Calculated properties

| Formula | Symmetry | System | Functional | Result |
|---|---|---|---|---|
| orthorhombic LaAuS2 | Pnnm | (010) surface plane | r2SCAN | surface energy γ 0.44 J/m² |
| cubic double perovskite Ba2CaMoO6 | - | - | r²SCAN+rVV10 | magnetic moment 0.00 Bohr magnetons per atom |
| monoclinic Na4CuTeO6 | C2/c | neutral O vacancy, O-rich | r2SCAN | energy of formation 3.17 eV |
| trigonal Y3Zr2N4 | P-3m1 | - | r²SCAN+D4 | average volume per atom 15.1 Å^3/atom |
| tetragonal MgZrBi | P4/nmm | - | r2SCAN | magnetic moment 0.00 Bohr magnetons per atom |
| monoclinic PbTb2Te4 | P2/m | - | r²SCAN+rVV10 | average volume per atom 35.5 Å^3/atom |
| tetragonal Y5GeS4 | I4/m | - | r²SCAN+rVV10 | modulus of rigidity 58 GPa; Young's modulus of elasticity 144 GPa |
| triclinic Bi4Cu4W7TeO32 | P1 | - | HSE06 | average volume per atom 13.6 Å^3/atom |
| orthorhombic Mn5Co6Al | Cmmm | (010) surface plane | RPBE | RPBE ΔE_ads(*H) -0.67 eV; RPBE ΔE_ads(*S) -2.413 eV; RPBE adsorption energy difference E_ads(H) − E_ads(S) 1.75 eV |
| triclinic Cu5V2O10 | P-1 | (-111) surface plane | r²SCAN+U+rVV10 | surface energy γ 0.66 J/m² |
| tetragonal SrCuSF | P4/nmm | - | r2SCAN | density 5.01 g/cm^3; energy above the convex hull of competing phases -17 meV atom⁻¹; cohesive energy 4.69 eV per atom |
| monoclinic Li3CuFe2O6 | C2/m | - | r2SCAN | magnetic moment 0.00 Bohr magnetons per atom |